{"formula": "perovskite-phase SrTiO3 with Ba occupying 4 of the Sr sites in 8 formula units", "case": "one quasi-random cell, (110) film at 0% biaxial strain, space group Cc, pseudocubic axes a ≤ b, single domain at 0 K and fixed strain", "xc": "r2SCAN+rVV10 with PBEsol's Born charges and ε∞", "remark": "this method missed its lab check; for one orientation of the dopants; seems to include a switch that may be irreversible; the cell is polar, so this may be a frozen ferroelectric's response; r2SCAN+rVV10 missed a lab check of how strain shifts anatase's soft mode; omits the quantum motion that keeps real SrTiO3 non-polar", "induced polarization along the film normal at E = 1 MV/cm (softer bias polarity) [μC cm⁻²]": 52.96, "energy-storage density W at 1 MV/cm normal to the film in the softer sense [J/cm³]": 4.58}